{"formula": "NbMoCr3C2", "sg": "Cm", "xc": "PET-OMat-S (machine-learned potential)", "volume [Å³ per atom]": 10.8}
{"formula": "LaRuSi2", "sg": "P21/m", "xc": "DFT (PBEsol)", "volume [Å³ per atom]": 18.7}
{"formula": "VMoIr10", "sg": "Imm2", "xc": "SevenNet-0 (machine-learned potential)", "volume [Å³ per atom]": 14.5}
{"formula": "MgZr3", "sg": "Pmmn", "xc": "DFT (PBEsol)", "volume [Å³ per atom]": 21.7}
{"formula": "Ba2LaRuS3O3", "sg": "Fmm2", "xc": "SevenNet-l3i5 (machine-learned potential)", "volume [Å³ per atom]": 21.1}
{"formula": "MgGaAlSe2Te2", "sg": "C2", "xc": "DFT-LDA", "volume [Å³ per atom]": 27.3}
{"formula": "ordered Cd0.8Hg0.2Te", "sg": "I-4m2", "xc": "Stillinger-Weber (force field)", "volume [Å³ per atom]": 33.9}
{"formula": "ordered Ta7Mo0.5W0.5", "sg": "Cmmm", "xc": "DFT (PBEsol)", "volume [Å³ per atom]": 17.4}
{"formula": "Zn6Se5Te", "sg": "P31m", "xc": "HSE06 hybrid DFT", "volume [Å³ per atom]": 24.1}
{"formula": "Ti3Co4Al", "sg": "Fmmm", "xc": "PET-OMat-S (machine-learned potential)", "volume [Å³ per atom]": 12.9}
{"formula": "Mg3SnSe4", "sg": "I-42m", "xc": "SCAN+rVV10", "volume [Å³ per atom]": 28.5}
{"formula": "BaMg2PtAu", "sg": "I4mm", "xc": "r2SCAN+D3(BJ)", "volume [Å³ per atom]": 23.4}
{"formula": "UIrSi3", "sg": "I4mm", "xc": "DFT-LDA", "volume [Å³ per atom]": 16.2}
{"formula": "Li3Hg2In3S8", "sg": "P-4", "xc": "vdW-DF2", "volume [Å³ per atom]": 25.5}
{"formula": "Co5NiAl2", "sg": "Amm2", "xc": "DFT (PBEsol)", "volume [Å³ per atom]": 10.9}
{"formula": "SnGe2", "sg": "Imma", "xc": "DFT (PBEsol)", "volume [Å³ per atom]": 26.6}